First-principles data

hexagonal La2O3 in P-3m1, C on O's site, charge 0, spin 1, on the O site with 6 La at a mean 2.73 Å, about C2h symmetry, nucleus: La with 7 O at 2.36 to 2.74 Å, 5.14 Å from the atom with the most spin, mean of 4 alike | r2SCAN on HSE06 geometries (remark: the isotropic part lacks core polarization) | isotropic ¹³⁹La hyperfine coupling a 3.29 MHz | axial ¹³⁹La hyperfine coupling b (A∥ = a + 2b) 0.37 MHz